Computed values

HSE06 gives Zr2VIn3 (R-3m) a net spin moment of 0.3 μ_B/atom.
r²SCAN+SOC gives Li4Hf2ZnIn5 (I4/mmm) a DOS near E_F (about ±0.4 eV) of 0.345 states/eV per atom and an energy relative to the composition-weighted average of Li2HfZn3 and Li2HfIn3 in their P4/mmm forms of 4.833 meV per atom.
HSE12 predicts that tetrapalladium sulfide (#114) has an average volume per atom of 15 A^3/atom.
r2SCAN predicts that TaNaN2 (#122) has a hole effective mass m_h* harmonically averaged over directions of 1.448 mₑ.
LDA gives Al5As2Sb3 (Imm2) a heat of formation of -0.3 eV/atom.
PBEsol+DMFT predicts that TiBa2S2Te2 (#139) has a maximum dynamically screened moment of a d shell in the paramagnetic state of 0.073 Bohr magnetons, a largest instantaneous d-shell magnetic moment of 1.482 Bohr magnetons and a ratio of the quasiparticle effective mass to the band mass of 1.053.
EV93 predicts that AsNbO4 (#36) has an average electron effective mass of 1.92 mₑ.
HSE06 predicts that Zn4Si3GeN8 (#1) (at p = 6 GPa) has a calculated bandgap energy of 4.8 eV.